1. Cs2InScBr6 (Fm-3m): GGA-PBEsol polycrystalline shear modulus in the Voigt-Reuss-Hill approximation 5.45 GPa, Hill-averaged Young's modulus 14.88 GPa, second-order elastic constant C11 41.82 GPa, second-order elastic constant C12 6.71 GPa, second-order elastic constant C44 1.79 GPa
2. TiNbCSi (R3m): SevenNet-l3i5 (machine-learned potential) polycrystalline shear modulus in the Voigt-Reuss-Hill approximation 68.79 GPa, Hill-averaged Young's modulus 180.1 GPa, second-order elastic constant C11 238.3 GPa, second-order elastic constant C12 89.09 GPa, second-order elastic constant C13 127.6 GPa, second-order elastic constant C33 257.5 GPa
3. Ta3NbCN3 (Cm): LDA density of states N(E) averaged over approximately E_F ± 0.2 eV 0.332 states/eV per atom
4. SiPt (I-4m2): SCAN density of states N(E) averaged over approximately E_F ± 0.2 eV 0.416 states/eV per atom, ⟨v_F⟩ 8.170 10⁵ m/s
5. ordered Ga0.75Al0.25N (P-43m), -1% uniaxial strain along [111]: PET-OMAD-S (machine-learned potential) strain energy per atom 1.256 meV atom⁻¹, uniaxial stress (+ tensile, − compressive) -3.538 GPa
6. ordered Sn0.25Ge0.25Si0.5O2 (C2), -1.2% biaxial strain in the (100) plane: rigid-ion Morse (force field) strain energy per atom 0.244 meV atom⁻¹, mean in-plane stress (negative in compression) -0.157 GPa
7. Ba2FeTaO6 (P4/mmm): GGA-PBE total magnetic moment per atom 0.4 μB per atom
8. BaAl2HfO6 (P4/mmm): GGA-PBE volume per atom 11 Å³ per atom